formula & system & theory & remark & result \\
\hline
aminated m-HfO$_2$(001) (3.8 μ-NH$_2$ and 3.8 μ-OH per nm²) & MoCl5 adsorbed, slab cell with a surface area of 1.06 nm² & HSE06-D3(BJ)//r2SCAN+rVV10 & not checked against measurements; the adsorbed molecule has a nearly broken bond; the slab has a lower form & molecular ΔE$_{ads}$ (negative for binding) -2.19 eV \\
bare W(110) slab & reaction [C6H5N]H* + HfCp(NMe2)3 → [C6H5N]Hf(C5H5)(NMe2)2* + HNMe2 (HfCp(NMe2)3 = (cyclopentadienyl)tris(dimethylamido)hafnium) at a full inhibitor layer of aniline (bound by aniline → C6H6N* + ½ H2; 2.7 per nm²), surface cell area 1.48 nm², p = 10 Pa & transition-state theory on optB88-vdW//r2SCAN+rVV10 & not checked against measurements; with estimated vibrations & log10 of net reaction events per site per second at 150 °C, disregarding competing reactions -12.3; log10 of net reaction events per site per second at 250 °C, disregarding competing reactions -11.3; log10 of net reaction events per site per second at 350 °C, disregarding competing reactions -10.6 \\